Simulation summary

1. Si(110) covered with hydrogen except at the reacting site, band of the bend of SiH bonded to three Si (2 modes per cell) at the reacting site after the step GeH4(g) → GeH3* + H* (at two bonded surface atoms (bare Si and bare Si)), lateral cell size 1.3 nm²: r2SCAN+rVV10 (remark: not checked against measurements; this method's intensities are noisy on Si and Ge, and weak ones by twofold or more; the product may have lower forms) infrared intensity (per cell, field normal to the surface) 1.1 km/mol